DFT results

the gas-phase oxidative addition RhCl(CO) + CH4 → RhH(CH3)Cl(CO) was studied in ωB97M-V//ωB97X-D3(BJ) (remark: this method missed its lab check on activation energies), where its singlet TS enthalpy relative to isolated reactants (T = 298 K) equals 13.0 kJ/mol.
Within rev-vdW-DF2, the reaction SiH3Cl* → SiH2Cl* + H* on Ni/Si-terminated NiSi(111) (remark: this method missed its lab check; the saddle is mainly another motion than the bond's breaking) is found to have an ETS − EIS, with the adsorbed reactant as initial state of 0.17 eV and an energy of the activated complex relative to the reactant in the gas phase of -0.18 eV.
One Ar atom in amorphous SiOCN with 11% H (modelled as Si40O40N18C10H14) (at one cell's bottleneck, in a ring of 9 Si, 2 C, 4 N and 3 O atoms, centred 1.92 Å from the nearest atom of the undisturbed glass, closest contact Ar to H 2.41 Å) was studied in transition-state theory on r2SCAN+rVV10 (remark: not checked against measurements; the glass is a bond-switching model; uncertain by an order of magnitude or more; a real film may be far more permeable), where its log₁₀[P/(mol m⁻¹ s⁻¹ Pa⁻¹)] (that cell, dilute gas, 200 °C) equals -27.2 and its log₁₀[P/(mol m⁻¹ s⁻¹ Pa⁻¹)] (that cell, dilute gas, 400 °C) equals -23.3.
Zr(N(CH3)2)4 adsorbed on Si-terminated ZrSi2(021) (axes c < a < b) was studied in detailed balance with unit sticking on r2SCAN+rVV10//rev-vdW-DF2 (remark: the same calculation in rev-vdW-DF2 missed its lab check on binding energies), where its log10 of the desorption rate constant in s⁻¹ at 200 °C equals -2.6, its log10 of the desorption rate constant in s⁻¹ at 300 °C equals 1.9 and its log10 of the desorption rate constant in s⁻¹ at 400 °C equals 5.0.
The band of the Al-N stretch of NH2 bonded to Al (mixed with the motion of the slab's own bonds; one mode per cell) at the reacting site after the step N-H* + Hf(NMe2)4 → N-Hf(NMe2)3* + HNMe2 on AlN(10-10), with one NH2 on each top Al and one H on each top N (0.9 nm² cell) was studied in rev-vdW-DF2 (remark: not checked against measurements; the product may have lower forms), where its absolute IR intensity A per cell (E-field perpendicular to the surface) equals 13 km/mol.
an isolated He⁰–As⁰ atom pair (zero of energy at infinitely separated atoms, lowest electronic state obtained) was studied in scalar-relativistic ωB97M-V (remark: not checked against measurements), where its two-body interaction energy at 1.3 Å separation equals 4.300 eV, its two-body interaction energy at 1.4 Å separation equals 3.266 eV, its two-body interaction energy at 1.5 Å separation equals 2.621 eV, its two-body interaction energy at 1.6 Å separation equals 2.214 eV, its two-body interaction energy at 1.8 Å separation equals 1.776 eV and its two-body interaction energy at 2 Å separation equals 0.990 eV.
Within r2SCAN ΔSCF on r2SCAN+rVV10 geometries, a surface W atom (bonded to 10 W, and to 2 O of the adsorbate; 0.1 Å above the adsorbate-free surface's top heavy atom; one of 2 alike) beside reacted O3 (split into 3 × O (on W)) on bare W(110) (coverage 0.88 per nm²) (remark: its lab check passed, but had no case like this; other products may be lower) is found to have a BE(W 4f7/2) relative to the Fermi edge with single-line experimental calibration of 31.64 eV, a XPS chemical shift of W 4f7/2 from the substrate component of 0.25 eV, an initial-state W 4f7/2 chemical shift referenced to the substrate signal of 0.37 eV and a final-state contribution to the W 4f7/2 core-level shift relative to the substrate peak of -0.12 eV.
one H2 molecule on free-standing monolayer h-BN with a ten-atom hole (two fused rings) whose 8 rim atoms each carry one H (the relaxed defect's two sides differ, and one is called the upper, in its physisorption well on the upper side) was studied in r2SCAN+rVV10, where its maximum displacement of the membrane atoms equals 0.43 angstrom and its total spin magnetic moment equals 0.00 μ_B.